Computed values

Within DFT (LDA), wurtzite AlN with O on 6.25% of the anion sites and compensating vacancies on 2.08% of the cation sites ((0001) film at -3% biaxial strain, Al47N45O3 cell) (remark: the same calculation in r2SCAN+rVV10 missed its lab check) is found to have a high-frequency dielectric constant perpendicular to the c axis of 4.29 and an electronic dielectric constant along [0001] of 4.56.
A C atom (in C4H12N2Si; bonded to 3 H and N; one of 4 alike) of reacted SiH2(NMe2)2 (split into C4H12N2Si (on Rh) and 2 × H (on Rh)) on bare Rh(111) (coverage 1.01 per nm²) was studied in r²SCAN on r²SCAN+rVV10 geometries (remark: other products may be lower; the hole is probably overscreened in this small cell; a charge-transfer final state, so the main line may lie higher), where its q_Bader(C) with the core hole (hole charge included) equals -0.74 e and its Bader electron gain ΔN of the adsorbate in response to core ionization (overestimates the transferred charge) equals 0.66.
Sn on In's site next to a vacancy of In in bixbyite In2O3 (space group Ia-3) (charge -1, spin 1/2, on the In site with 6 O at a mean 2.18 Å and the In site with 6 O at a mean 2.19 Å, about C1 symmetry, nucleus: In with 6 O at 2.11 to 2.24 Å, 2.23 Å from the atom with the most spin) was studied in DD-PBE0 on HSE06 geometries (remark: this charge is never the stable one), where its quadrupolar coupling constant CQ of ¹¹⁵In equals 156 MHz and its net spin within the atom's Voronoi cell equals -0.006 electrons.
Within r²SCAN+rVV10, SiH4 adsorbed on Si(100)-(2×1), with one H on each dimer atom (coverage 0.85 per nm², intact) is found to have an adsorption-induced deformation energy of the surface of 0.00 eV, a deformation energy of the adsorbate of 0.00 eV, an adsorbate-surface interaction energy relative to the deformed fragments of -0.19 eV, a nonlocal dispersion contribution to the adsorption energy of -0.14 eV, a change in vibrational zero-point energy (ZPE) due to adsorption of 0.04 eV and a top harmonic vibrational wavenumber of the adsorbate of 2239 cm-1.